First-principles data

## Ge1 Mn1 (space group P2_13), (001) surface, thickness t = 6.9 Å
LDA results
average DOS within approximately ±0.2 eV of the Fermi level: 0.703 states/eV per atom
spin polarisation near the Fermi level: -22.07 %
maximum local spin moment: 2.474 μB

## hcp Pd (space group P63/mmc)
GGA-PBE results
average DOS within approximately ±0.2 eV of the Fermi level: 2.415 states/eV per atom
Fermi-surface average of vF: 2.179 10⁵ m/s

## Al4 Cu1 Ir1 (space group I422)
r²SCAN results
remark: doubtful
average DOS within approximately ±0.2 eV of the Fermi level: 0.322 states/eV per atom

## Cl1 Y1 (space group R-3m), two-dimensional structure, thickness of 2 layers
rev-vdW-DF2 results
average DOS within approximately ±0.2 eV of the Fermi level: 1.652 states/eV per atom